We ran DFT-PBE on tetragonal lithium hexafluororhodate(IV) (Li$_{2}$RhF$_{6}$) [#136] and found that its density is 3.75 g/cm3, its decomposition energy (negative if stable) is -61 meV per atom, its cohesive energy E$_{c}$ is 3.97 eV atom⁻¹ and its electronic DOS g(E$_{F}$) is 0.74 per eV per atom.

When tetragonal EuWO$_{2}$N [#123] is calculated with DFT-r2SCAN, the density is 10.20 g/cm3, the decomposition energy (negative if stable) is 67 meV per atom, the cohesive energy E$_{c}$ is 6.24 eV atom⁻¹ and the electronic DOS g(E$_{F}$) is 0.34 per eV per atom.

We ran DFT-PBE on KBiO2 [C2/c] and found that its density is 5.71 g/cm3, its decomposition energy (negative if stable) is -38 meV per atom and its cohesive energy E$_{c}$ is 3.78 eV atom⁻¹.

We ran r²SCAN+rVV10 on monoclinic LiVMoO$_{6}$ [#8] and found that its density is 4.05 g/cm3, its decomposition energy (negative if stable) is 9 meV per atom and its cohesive energy E$_{c}$ is 5.64 eV atom⁻¹.

When tetragonal Rb$_{2}$CuInCl$_{6}$ [#139] is calculated with r²SCAN+rVV10, the density is 3.69 g/cm3, the decomposition energy (negative if stable) is 21 meV per atom and the cohesive energy E$_{c}$ is 3.30 eV atom⁻¹.

We ran DFT-PBE on huntite-type terbium aluminum borate and found that its density is 4.25 g/cm3 and its decomposition energy (negative if stable) is 0 meV per atom.

When Fe(OH)2F [C2221] is calculated with DFT-r2SCAN, the density is 2.84 g/cm3, the decomposition energy (negative if stable) is 77 meV per atom and the cohesive energy E$_{c}$ is 4.15 eV atom⁻¹.

When orthorhombic K$_{2}$NaFeO$_{3}$ [#67] is calculated with DFT-r2SCAN, the density is 3.02 g/cm3, the decomposition energy (negative if stable) is -15 meV per atom and the cohesive energy E$_{c}$ is 3.95 eV atom⁻¹.

When cubic TbRhBi [#216] is calculated with DFT-r2SCAN, the density is 10.71 g/cm3, the decomposition energy (negative if stable) is -31 meV per atom and the electronic DOS g(E$_{F}$) is 0.99 per eV per atom.

When cubic Cs$_{2}$BiGaBr$_{6}$ [#225] is calculated with rev-vdW-DF2, the density is 4.47 g/cm3 and the decomposition energy (negative if stable) is 33 meV per atom.

We ran DFT-r2SCAN on Yb4Sn2O [I4/mmm] and found that its density is 9.01 g/cm3, its decomposition energy (negative if stable) is 11 meV per atom, its cohesive energy E$_{c}$ is 3.97 eV atom⁻¹ and its electronic DOS g(E$_{F}$) is 2.51 per eV per atom.

When Y2Pt2Bi [P4/mbm] is calculated with DFT-PBE, the density is 11.16 g/cm3, the decomposition energy (negative if stable) is 50 meV per atom, the cohesive energy E$_{c}$ is 5.48 eV atom⁻¹ and the electronic DOS g(E$_{F}$) is 0.46 per eV per atom.